formula & method & shortest bond from adsorbate C to surface Ir [Å] & shortest bond from adsorbate N to surface Ir [Å] & longest C-H bond length within the adsorbate [Å] & longest C-N bond length within the adsorbate [Å] \\
\hline
CH2NCH* on Ir(111) & rev-vdW-DF2 & 2.08 & 2.05 & 1.10 & 1.42 \\